DFT results

amorphous Ga-Zn oxide (Ga:Zn = 1:1), metal atom (of those within 4 Å) whose 1s level changes most at interstitial H (charge +1) by LAK on r²SCAN geometries (remark: such values missed their lab check; a learned potential made the glass; some sites include a lasting rearrangement of the glass) -> maximum magnitude of C_Q(⁷¹Ga) over 18 such Ga sites 28.4 MHz, 1σ dispersion of the absolute quadrupole coupling constant C_Q of gallium-71 over 18 sites occupied by gallium 7.0 MHz, mean absolute quadrupolar coupling constant C_Q (e²qQ/h) of ⁷¹Ga over the 14 sites with 4 O neighbours 15.1 MHz, mean absolute quadrupolar coupling constant C_Q (e²qQ/h) of ⁷¹Ga over the 4 sites with 5 O neighbours 20.1 MHz
amorphous In-Ga-Zn oxide (In:Ga:Zn = 3:1:1), nearest metal to an H on metal at an O vacancy holding one H (charge +1) by r²SCAN (remark: such values missed their lab check; a learned potential made the glass; some sites include a lasting rearrangement of the glass) -> magnitude of the ⁷¹Ga quadrupole coupling constant C_Q, averaged over 8 sites where the metal is Ga 17.1 MHz, lowest absolute value of e²qQ/h (C_Q) for ⁷¹Ga among 8 such sites occupied by gallium 6.7 MHz, maximum magnitude of C_Q(⁷¹Ga) over 8 such Ga sites 32.1 MHz, 1σ dispersion of the absolute quadrupole coupling constant C_Q of gallium-71 over 8 sites occupied by gallium 8.1 MHz, average absolute ⁷¹Ga C_Q of the 3 Ga sites with 3 O bonds and 1 H bonds 17.0 MHz, average absolute ⁷¹Ga C_Q of the 5 Ga sites with 4 O bonds and 1 H bonds 17.2 MHz
amorphous multicomponent oxide with In, Ga and Zn cations in a mole ratio of 2:1:3, metal with a share of the trapped electrons at an O vacancy holding one H (charge -1; with two electrons trapped on metals) by HSE06 on r²SCAN geometries (remark: such values missed their lab check; a learned potential made the glass; most sites may ionize in a larger cell; some sites include a lasting rearrangement of the glass; most sites are probably less stable than at charge +1) -> magnitude of the ⁷¹Ga quadrupole coupling constant C_Q, averaged over 6 sites where the metal is Ga 19.4 MHz, lowest absolute value of e²qQ/h (C_Q) for ⁷¹Ga among 6 such sites occupied by gallium 15.2 MHz, maximum magnitude of C_Q(⁷¹Ga) over 6 such Ga sites 26.4 MHz, 1σ dispersion of the absolute quadrupole coupling constant C_Q of gallium-71 over 6 sites occupied by gallium 4.3 MHz
amorphous Ga-Zn oxide (Ga:Zn = 2:1), nearest metal to an H on metal at an O vacancy holding one H (charge -1; with two electrons trapped on metals) by HSE06 on r²SCAN geometries (remark: such values missed their lab check; a learned potential made the glass; some sites may ionize in a larger cell; some sites include a lasting rearrangement of the glass) -> magnitude of the ⁷¹Ga quadrupole coupling constant C_Q, averaged over 20 sites where the metal is Ga 20.9 MHz, lowest absolute value of e²qQ/h (C_Q) for ⁷¹Ga among 20 such sites occupied by gallium 7.8 MHz, maximum magnitude of C_Q(⁷¹Ga) over 20 such Ga sites 40.4 MHz, 1σ dispersion of the absolute quadrupole coupling constant C_Q of gallium-71 over 20 sites occupied by gallium 8.5 MHz, average absolute ⁷¹Ga C_Q of the 11 Ga sites with 3 O bonds and 1 H bonds 21.7 MHz, average absolute ⁷¹Ga C_Q of the 9 Ga sites with 4 O bonds and 1 H bonds 20.0 MHz
amorphous Ga2O3, metal atom (of those within 4 Å) whose 1s level changes most at interstitial H (charge +1) by r²SCAN (remark: such values missed their lab check; a learned potential made the glass; some sites include a lasting rearrangement of the glass) -> magnitude of the ⁷¹Ga quadrupole coupling constant C_Q, averaged over 31 sites where the metal is Ga 17.6 MHz, lowest absolute value of e²qQ/h (C_Q) for ⁷¹Ga among 31 such sites occupied by gallium 5.8 MHz, maximum magnitude of C_Q(⁷¹Ga) over 31 such Ga sites 32.3 MHz, 1σ dispersion of the absolute quadrupole coupling constant C_Q of gallium-71 over 31 sites occupied by gallium 7.2 MHz, mean absolute quadrupolar coupling constant C_Q (e²qQ/h) of ⁷¹Ga over the 14 sites with 4 O neighbours 21.1 MHz, mean absolute quadrupolar coupling constant C_Q (e²qQ/h) of ⁷¹Ga over the 14 sites with 5 O neighbours 15.8 MHz
a-Ga-Zn-O (cation ratio Ga:Zn = 1:5), nearest metal to an H on metal at an O vacancy holding one H (charge +1) by LAK on r²SCAN geometries (remark: such values missed their lab check; a learned potential made the glass; some sites include a lasting rearrangement of the glass) -> maximum magnitude of C_Q(⁷¹Ga) over 10 such Ga sites 29.0 MHz, 1σ dispersion of the absolute quadrupole coupling constant C_Q of gallium-71 over 10 sites occupied by gallium 7.2 MHz